{"compound": "Mg5TiIr6", "system": "(001) film, about 13 Å thick ({110} on the underlying cubic axes), with Cd for the outermost Mg", "method": "hybrid DFT (HSE06)", "density of states within about 0.2 eV of the Fermi level [states/eV per atom]": 0.281}
{"compound": "scandium aluminum nitride (Sc2AlN3)", "system": "(100)-oriented slab, parent-cubic {211} orientation, thickness of about 11 Å, with replacement of the outermost scandium by gallium", "method": "DFT (PBEsol)", "density of states within about 0.2 eV of the Fermi level [states/eV per atom]": 0.447}
{"compound": "intermetallic TaFe(110) surface", "space_group": "Pm-3m, #221", "system": "10.7 Å thick", "method": "SCAN+rVV10", "density of states within about 0.2 eV of the Fermi level [states/eV per atom]": 0.778, "spin polarisation near the Fermi level [%]": 28.73, "largest spin moment on one atom [μB]": 1.480}
{"compound": "PtPd3Au2", "space_group": "P4/mmm", "method": "DFT (PBEsol)", "density of states within about 0.2 eV of the Fermi level [states/eV per atom]": 1.263, "shear modulus (Hill average) [GPa]": 46.98, "Young's modulus (Hill average) [GPa]": 131.0, "elastic constant C11 [GPa]": 290.6, "elastic constant C12 [GPa]": 142.6, "elastic constant C13 [GPa]": 189.6}
{"compound": "intermetallic MgTi2Nb(110) surface", "space_group": "P4/mmm, #123", "system": "4.7 Å thick", "method": "optB88-vdW", "density of states within about 0.2 eV of the Fermi level [states/eV per atom]": 1.456}
{"compound": "Y3Ag2Al", "space_group": "P-3m1", "system": "(10-10) surface, 13.1 Å film", "method": "DFT (r2SCAN)", "density of states within about 0.2 eV of the Fermi level [states/eV per atom]": 0.790}
{"compound": "intermetallic VMo(010) surface", "space_group": "Pmmn, #59", "system": "13.0 Å thick", "method": "HISS", "density of states within about 0.2 eV of the Fermi level [states/eV per atom]": 0.690}
{"compound": "MgLaPt4Al2", "space_group": "R-3m", "system": "(11-20) surface, 10.7 Å film", "method": "DFT (PBEsol)", "density of states within about 0.2 eV of the Fermi level [states/eV per atom]": 0.417}
{"compound": "intermetallic PdNi5(11-20) surface", "space_group": "P-6m2, #187", "system": "3.8 Å thick", "method": "HISS", "density of states within about 0.2 eV of the Fermi level [states/eV per atom]": 0.247, "spin polarisation near the Fermi level [%]": 16.25, "largest spin moment on one atom [μB]": 1.010}
{"compound": "intermetallic Mg4La2PtPd(010) surface", "space_group": "Amm2, #38", "system": "6.4 Å thick", "method": "r2SCAN+D3(BJ)+SOC", "density of states within about 0.2 eV of the Fermi level [states/eV per atom]": 0.646}
{"compound": "NbSn2", "space_group": "I4/mmm", "method": "r2SCAN+D3(BJ)-ATM", "density of states within about 0.2 eV of the Fermi level [states/eV per atom]": 0.359, "mean Fermi velocity [10⁵ m/s]": 6.266}
{"compound": "intermetallic Sc3Pd2In3(10-10) surface", "space_group": "P-62m, #189", "system": "6.4 Å thick", "method": "hybrid DFT (HSE06)", "density of states within about 0.2 eV of the Fermi level [states/eV per atom]": 0.632}
{"compound": "LaO3", "space_group": "Cmcm", "method": "TM", "density of states within about 0.2 eV of the Fermi level [states/eV per atom]": 0.167}
{"compound": "titanium germanide (Ti2Ge)", "space_group": "I4/mcm, #140", "system": "(101)-oriented surface, 7.8 Å thick", "method": "DFT (r2SCAN)", "density of states within about 0.2 eV of the Fermi level [states/eV per atom]": 0.820}
{"compound": "intermetallic Sc4PdZnGa2(11-20) surface", "space_group": "R-3m, #166", "system": "4.7 Å thick", "method": "DFT (PBEsol)", "density of states within about 0.2 eV of the Fermi level [states/eV per atom]": 0.965}
{"compound": "copper germanium telluride (Cu2GeTe3)", "space_group": "Imm2, #44", "method": "DFT (r2SCAN)", "density of states within about 0.2 eV of the Fermi level [states/eV per atom]": 0.156}
{"compound": "intermetallic NbVMo2(110) surface", "space_group": "Fm-3m, #225", "system": "6.6 Å thick", "method": "DFT (PBEsol)", "density of states within about 0.2 eV of the Fermi level [states/eV per atom]": 1.228}
{"compound": "Ca4Ag2Ga", "space_group": "R-3m", "system": "(0001) surface, 8.3 Å film", "method": "DFT (PBEsol)", "density of states within about 0.2 eV of the Fermi level [states/eV per atom]": 0.680}
{"compound": "SbSe2", "space_group": "P-3m1", "system": "sheet, 2 layers", "method": "rVV10", "density of states within about 0.2 eV of the Fermi level [states/eV per atom]": 0.613}
{"compound": "CoNi", "system": "(001) film, about 8 Å thick ({10-11} on the underlying hexagonal axes)", "method": "vdW-DF", "density of states within about 0.2 eV of the Fermi level [states/eV per atom]": 1.203, "spin polarisation near the Fermi level [%]": -74.66, "largest spin moment on one atom [μB]": 1.720}
{"compound": "intermetallic EuCdSn(10-10) surface", "space_group": "P63mc, #186", "system": "8.5 Å thick", "method": "HISS", "remark": "doubtful", "density of states within about 0.2 eV of the Fermi level [states/eV per atom]": 0.364}
{"compound": "intermetallic CaLaPd4Ga2(11-20) surface", "space_group": "P-6m2, #187", "system": "6.5 Å thick", "method": "DFT (PBEsol)", "remark": "doubtful", "density of states within about 0.2 eV of the Fermi level [states/eV per atom]": 0.604}
{"compound": "intermetallic Sc6Zr2Ag", "space_group": "P-62m, #189", "method": "WC", "density of states within about 0.2 eV of the Fermi level [states/eV per atom]": 1.226}
{"compound": "CrTiZrN3", "space_group": "I4mm", "system": "(110) surface, 6.5 Å film", "method": "DFT (r2SCAN)", "density of states within about 0.2 eV of the Fermi level [states/eV per atom]": 0.260, "spin polarisation near the Fermi level [%]": 26.08, "largest spin moment on one atom [μB]": 2.997}
{"compound": "Cu3Zn", "space_group": "P63/mmc", "system": "(10-10) surface, 8.8 Å film", "method": "DFT (PBEsol)", "density of states within about 0.2 eV of the Fermi level [states/eV per atom]": 0.325}
{"compound": "intermetallic ScTiNi(001) surface", "space_group": "Pnma, #62", "system": "14.7 Å thick", "method": "vdW-DF2", "density of states within about 0.2 eV of the Fermi level [states/eV per atom]": 1.139}
{"compound": "intermetallic Ti4RhAg", "space_group": "P4/mmm, #123", "method": "optB88-vdW", "density of states within about 0.2 eV of the Fermi level [states/eV per atom]": 0.608}
{"compound": "intermetallic BaPtBi3(010) surface", "space_group": "Pmn21, #31", "system": "6.5 Å thick", "method": "hybrid DFT (HSE06)", "density of states within about 0.2 eV of the Fermi level [states/eV per atom]": 0.620}
{"compound": "intermetallic Rh2Sn3", "space_group": "P63/mmc, #194", "method": "hybrid DFT (HSE06)", "density of states within about 0.2 eV of the Fermi level [states/eV per atom]": 0.299}
{"compound": "HfV2P", "space_group": "Cmcm", "system": "(100) surface, 8.3 Å film", "method": "HISS", "density of states within about 0.2 eV of the Fermi level [states/eV per atom]": 0.406}
{"compound": "intermetallic Sc3RhAu2(110) surface", "space_group": "P4/mmm, #123", "system": "9.3 Å thick", "method": "DFT (PBEsol)", "remark": "doubtful", "density of states within about 0.2 eV of the Fermi level [states/eV per atom]": 0.689}
{"compound": "indium vanadium selenide (InVSe2)", "space_group": "P-6m2, #187", "method": "DFT (PBEsol)", "density of states within about 0.2 eV of the Fermi level [states/eV per atom]": 0.516, "mean Fermi velocity [10⁵ m/s]": 3.533, "shear modulus (Hill average) [GPa]": 26.25, "Young's modulus (Hill average) [GPa]": 68.09, "elastic constant C11 [GPa]": 123.4, "elastic constant C12 [GPa]": 37.95}